First-principles data

| crystal | space group | case | theory | remark | result | experiment |
|---|---|---|---|---|---|---|
| sodium hexafluoroantimonate | R3̄ | - | PBEsol | - | second-order elastic constant C33 21.28 GPa; second-order elastic constant C44 13.92 GPa; Poisson's ratio (Voigt–Reuss–Hill average) 0.075; polycrystalline longitudinal sound velocity 2.185 km s⁻¹; transverse wave speed c_T in a polycrystalline solid 1.481 km s⁻¹; Debye temperature from elastic constants 190.4 K | - |
| Si₃GeSn₂ | P3m1 | - | PBEsol | - | second-order elastic constant C33 137.0 GPa; second-order elastic constant C44 36.92 GPa; Poisson's ratio (Voigt–Reuss–Hill average) 0.241; Vickers hardness predicted by an empirical model 6.182 GPa; polycrystalline longitudinal sound velocity 5.250 km s⁻¹; transverse wave speed c_T in a polycrystalline solid 3.066 km s⁻¹ | - |
| Ni₂LaBaP₂ | P3̄m1 | - | PBEsol | - | second-order elastic constant C33 146.8 GPa; second-order elastic constant C44 42.20 GPa; Poisson's ratio (Voigt–Reuss–Hill average) 0.295; polycrystalline longitudinal sound velocity 4.932 km s⁻¹; transverse wave speed c_T in a polycrystalline solid 2.660 km s⁻¹; Debye temperature from elastic constants 326.4 K | - |
| HfAsP | P4/nmm | - | PBEsol | - | second-order elastic constant C33 273.8 GPa; second-order elastic constant C44 36.17 GPa; Poisson's ratio (Voigt–Reuss–Hill average) 0.308; polycrystalline longitudinal sound velocity 4.755 km s⁻¹; transverse wave speed c_T in a polycrystalline solid 2.507 km s⁻¹; Debye temperature from elastic constants 324.8 K | - |
| ordered Si₀.₅Ge₀.₁Sn₀.₄ | R3m | - | PBEsol | - | second-order elastic constant C33 132.1 GPa; second-order elastic constant C44 34.18 GPa; Poisson's ratio (Voigt–Reuss–Hill average) 0.248; Vickers hardness predicted by an empirical model 5.822 GPa; polycrystalline longitudinal sound velocity 5.097 km s⁻¹; transverse wave speed c_T in a polycrystalline solid 2.949 km s⁻¹ | - |
| AgSrSi | P6₃/mmc | - | PBEsol | - | second-order elastic constant C33 67.91 GPa; second-order elastic constant C44 28.10 GPa; Drude plasma energy ħω_p averaged over directions 4.643 eV; unscreened plasma energy in the basal plane 5.588 eV; ħω_p,c 1.495 eV; mean ρ_0 × λ over crystal directions 13.84 10⁻¹⁶ Ω m² | - |
| Cu₃Ir₂Pt | P6̄m2 | - | PBEsol | - | second-order elastic constant C33 376.4 GPa; second-order elastic constant C44 57.08 GPa; Poisson's ratio (Voigt–Reuss–Hill average) 0.342; polycrystalline longitudinal sound velocity 4.793 km s⁻¹; transverse wave speed c_T in a polycrystalline solid 2.349 km s⁻¹; Debye temperature from elastic constants 332.6 K | - |
| Au₃Sr₂Ge | R3̄m | - | PBEsol | - | second-order elastic constant C33 109.5 GPa; second-order elastic constant C44 25.93 GPa; Poisson's ratio (Voigt–Reuss–Hill average) 0.339; polycrystalline longitudinal sound velocity 3.254 km s⁻¹; transverse wave speed c_T in a polycrystalline solid 1.606 km s⁻¹; Debye temperature from elastic constants 191.8 K | - |
| PbPtAsO₆ | P312 | - | BLYP | - | second-order elastic constant C33 72.28 GPa; second-order elastic constant C44 40.14 GPa; Poisson's ratio (Voigt–Reuss–Hill average) 0.270; polycrystalline longitudinal sound velocity 4.329 km s⁻¹; transverse wave speed c_T in a polycrystalline solid 2.431 km s⁻¹; Debye temperature from elastic constants 332.3 K | - |
| MoTiNbS₆ | P3m1 | - | rVV10 | - | second-order elastic constant C33 51.41 GPa; second-order elastic constant C44 9.61 GPa; Poisson's ratio (Voigt–Reuss–Hill average) 0.279 | - |
| AgK₅O₂Te | P4/mmm | - | PBEsol | - | second-order elastic constant C33 52.71 GPa; second-order elastic constant C44 7.68 GPa; maximum zone-centre vibrational frequency of the computational cell 535.1 cm⁻¹; Poisson's ratio (Voigt–Reuss–Hill average) 0.298; polycrystalline longitudinal sound velocity 3.653 km s⁻¹; transverse wave speed c_T in a polycrystalline solid 1.960 km s⁻¹ | - |
| CaNaBN₂ | I4̄m2 | - | PBEsol | - | second-order elastic constant C33 72.30 GPa; second-order elastic constant C44 2.30 GPa; Poisson's ratio (Voigt–Reuss–Hill average) 0.419 | - |
| BaSbAsO₆ | P312 | - | PBEsol | - | second-order elastic constant C33 126.2 GPa; second-order elastic constant C44 37.05 GPa; Poisson's ratio (Voigt–Reuss–Hill average) 0.303; polycrystalline longitudinal sound velocity 5.515 km s⁻¹; transverse wave speed c_T in a polycrystalline solid 2.931 km s⁻¹; Debye temperature from elastic constants 398.7 K | - |
| ZnSiS3 | R-3 | - | PBEsol | - | second-order elastic constant C33 26.38 GPa; second-order elastic constant C44 4.42 GPa; Poisson's ratio (Voigt–Reuss–Hill average) 0.293 | - |
| AlPt₃Hf₂ | R3̄m | - | PBEsol | - | second-order elastic constant C33 385.4 GPa; second-order elastic constant C44 41.13 GPa; Drude plasma energy ħω_p averaged over directions 3.166 eV; unscreened plasma energy in the basal plane 3.074 eV; ħω_p,c 3.342 eV; mean ρ_0 × λ over crystal directions 13.60 10⁻¹⁶ Ω m² | - |
| alpha-rhombohedral boron | - | at p = 7.5 GPa | PBEsol | - | second-order elastic constant C33 656.4 GPa; second-order elastic constant C44 210.5 GPa; Poisson's ratio (Voigt–Reuss–Hill average) 0.160; polycrystalline longitudinal sound velocity 14.38 km s⁻¹; transverse wave speed c_T in a polycrystalline solid 9.152 km s⁻¹; Debye temperature from elastic constants 1571 K | B (phase not stated) at ambient pressure: Poisson's ratio = 0.21 (fiber), longitudinal speed of sound = 14.2 km/s (ceramic, ultrasonic velocity), transverse speed of sound = 9 km/s, Debye temperature = 1315 K (0 K) |
| SnCoNa₂I₆ | R3 | - | r2SCAN | doubtful | second-order elastic constant C33 27.18 GPa; second-order elastic constant C44 8.46 GPa; Poisson's ratio (Voigt–Reuss–Hill average) 0.324; polycrystalline longitudinal sound velocity 2.530 km s⁻¹; transverse wave speed c_T in a polycrystalline solid 1.291 km s⁻¹; Debye temperature from elastic constants 130.1 K | - |
| InAuBaGe₂ | I4mm | - | PBEsol | - | second-order elastic constant C33 95.19 GPa; second-order elastic constant C44 34.79 GPa; Drude plasma energy ħω_p averaged over directions 5.291 eV; unscreened plasma energy in the basal plane 5.826 eV; ħω_p,c 4.013 eV; mean ρ_0 × λ over crystal directions 16.34 10⁻¹⁶ Ω m² | - |
| AlMg₂Y₃ | P4/mmm | - | PBEsol | - | second-order elastic constant C33 65.11 GPa; second-order elastic constant C44 55.34 GPa; Drude plasma energy ħω_p averaged over directions 2.770 eV; unscreened plasma energy in the basal plane 2.804 eV; ħω_p,c 2.701 eV; mean ρ_0 × λ over crystal directions 17.11 10⁻¹⁶ Ω m² | - |
| TiWPt6 | P-6m2 | - | PBEsol | - | second-order elastic constant C33 459.6 GPa; second-order elastic constant C44 78.86 GPa; Poisson's ratio (Voigt–Reuss–Hill average) 0.331; polycrystalline longitudinal sound velocity 4.731 km s⁻¹; transverse wave speed c_T in a polycrystalline solid 2.378 km s⁻¹; Debye temperature from elastic constants 322.2 K | - |
| W₂VN₃ | R32 | - | PBEsol | - | second-order elastic constant C33 855.1 GPa; second-order elastic constant C44 199.9 GPa; Drude plasma energy ħω_p averaged over directions 6.322 eV; unscreened plasma energy in the basal plane 6.089 eV; ħω_p,c 6.763 eV; mean ρ_0 × λ over crystal directions 6.744 10⁻¹⁶ Ω m² | - |
| Ni₅GeSn | P4/mmm | - | PBEsol | - | second-order elastic constant C33 237.9 GPa; second-order elastic constant C44 95.85 GPa; Poisson's ratio (Voigt–Reuss–Hill average) 0.331; polycrystalline longitudinal sound velocity 5.367 km s⁻¹; transverse wave speed c_T in a polycrystalline solid 2.700 km s⁻¹; Debye temperature from elastic constants 385.0 K | - |
| AlZn₂La₃Mg₃ | P6̄2m | - | HSE06 | - | second-order elastic constant C33 78.24 GPa; second-order elastic constant C44 37.20 GPa; Poisson's ratio (Voigt–Reuss–Hill average) 0.286; polycrystalline longitudinal sound velocity 4.070 km s⁻¹; transverse wave speed c_T in a polycrystalline solid 2.227 km s⁻¹; Debye temperature from elastic constants 249.4 K | - |
| Ca2CdP2 | P3m1 | - | PBEsol | - | second-order elastic constant C33 60.25 GPa; second-order elastic constant C44 40.99 GPa; Poisson's ratio (Voigt–Reuss–Hill average) 0.263; polycrystalline longitudinal sound velocity 5.062 km s⁻¹; transverse wave speed c_T in a polycrystalline solid 2.871 km s⁻¹; Debye temperature from elastic constants 332.1 K | - |